Simulation summary

When the reaction N-H* + RuO4 → N-RuO3(OH)* (with one of the surface's N pulled off it and onto the Ru in the product's settled form) on aminated monoclinic HfO2(001), with 3.8 bridging NH2 and 3.8 bridging OH per nm² (1.06 nm² cell, gas at 10 Pa) is calculated with transition-state theory on r2SCAN+rVV10 (remark: this method missed its lab check on sticking probabilities; includes a rearrangement of the surface; the slab has a lower form), the Arrhenius activation energy at 250 °C, relative to the adsorbed state is 1.40 eV, the log10 of the first-order pre-exponential factor for reaction of the adsorbed species in s⁻¹ at 250 °C is 14.1, the log10 k_fwd (k_fwd in s⁻¹, adsorbed reactant) at 250 °C is 0.6 and the log10 of the forward rate per site in s⁻¹ at 250 °C, ignoring the reverse reaction is -4.3.

When the reaction Si-H* + Mo(PhEt)2 → Si-Mo(PhEt)(PhEt·H)* (Mo(PhEt)2 = bis(ethylbenzene)molybdenum) on α-cristobalite SiO2(101) with 4.9 Si-H per nm² (1.63 nm² cell, gas at 10 Pa) is calculated with transition-state theory on r2SCAN+rVV10 (remark: this method missed its lab check on sticking probabilities; a lower path may exist; the saddle may be that of another motion; with estimated vibrations), the Arrhenius activation energy at 250 °C, relative to the adsorbed state is 1.76 eV, the log10 of the first-order pre-exponential factor for reaction of the adsorbed species in s⁻¹ at 250 °C is 13.9, the log10 k_fwd (k_fwd in s⁻¹, adsorbed reactant) at 250 °C is -3.1 and the log10 of the forward rate per site in s⁻¹ at 250 °C, ignoring the reverse reaction is -12.4.

When the reaction Ru(chd)(CO)3 → C9H7O3Ru* + H* (by C-H scission, on the surface's metal atoms; Ru(chd)(CO)3 = tricarbonyl(1,3-cyclohexadiene)ruthenium) at a full inhibitor layer of ethanol (bound by EtOH → C2H5O* + ½ H2; 6.7 per nm²) on TiN (100), bare (at a gas pressure of 10 Pa, in a 1.78 nm² simulation cell) is calculated with transition-state theory on r2SCAN+rVV10 (remark: not checked against measurements; from a constrained structure, not a true saddle; its electronic state is in doubt; with estimated vibrations), the Arrhenius activation energy at 250 °C, relative to the adsorbed state is 3.23 eV, the log10 of the first-order pre-exponential factor for reaction of the adsorbed species in s⁻¹ at 250 °C is 12.3 and the log10 k_fwd (k_fwd in s⁻¹, adsorbed reactant) at 250 °C is -18.8.

When the reaction HfCp(NMe2)3 → Hf(C5H5)(NMe2)2* + NMe2* (HfCp(NMe2)3 = (cyclopentadienyl)tris(dimethylamido)hafnium) at a full inhibitor layer of butyltrihydroxysilane (bound by Si(nBu)(OH)3 → SiC4H11O3* + ½ H2; 5.4 per nm²) on bare copper(111) (at a gas pressure of 10 Pa, in a 1.48 nm² simulation cell) is calculated with transition-state theory on rev-vdW-DF2//r2SCAN+rVV10 (remark: not checked against measurements; a surface atom is drawn up, over an unknown barrier; from a constrained structure, not a true saddle; its electronic state is in doubt; the reference layer relaxed to a lower form; with estimated vibrations), the Arrhenius activation energy at 250 °C, relative to the adsorbed state is 3.40 eV, the log10 k_fwd (k_fwd in s⁻¹, adsorbed reactant) at 250 °C is -23.0 and the log10 of the reaction probability per surface collision at 250 °C is -38.6.

When the reaction RuO4 → RuO3* + O* at a full inhibitor layer of octylphosphonic acid (bound by OctPO3H2 → PC8H18O3* + ½ H2; 5.7 per nm²), less one molecule per cell, on bare ruthenium(0001) (at a gas pressure of 10 Pa, in a 1.57 nm² simulation cell) is calculated with transition-state theory on r2SCAN+rVV10 (remark: not checked against measurements; a structure isn't fully relaxed; from a constrained structure, not a true saddle; other bonds change too; the adsorbed precursor is ionized, so this holds only at about one per cell; the reference layer relaxed to a lower form; the top may be a constrained point on the way into the layer; with estimated vibrations), the Arrhenius activation energy at 250 °C, relative to the adsorbed state is 0.38 eV, the log10 of the first-order pre-exponential factor for reaction of the adsorbed species in s⁻¹ at 250 °C is 12.1 and the log10 k_fwd (k_fwd in s⁻¹, adsorbed reactant) at 250 °C is 8.4.

When the reaction Hf(MeCp)2Me2 → C14H19Hf* + H* (by C-H scission; Hf(MeCp)2Me2 = dimethylbis(methylcyclopentadienyl)hafnium) at a full inhibitor layer of butanethiol (bound by BuSH → C4H9S* + ½ H2; 6.1 per nm²), less one molecule per cell, on bare tungsten(110) (at a gas pressure of 10 Pa, in a 1.48 nm² simulation cell) is calculated with transition-state theory on rev-vdW-DF2//r2SCAN+rVV10 (remark: not checked against measurements; the reference layer relaxed to a lower form; with estimated vibrations), the Arrhenius activation energy at 250 °C, relative to the adsorbed state is 2.18 eV, the log10 k_fwd (k_fwd in s⁻¹, adsorbed reactant) at 250 °C is -9.6 and the log10 of the reaction probability per surface collision at 250 °C is -23.5.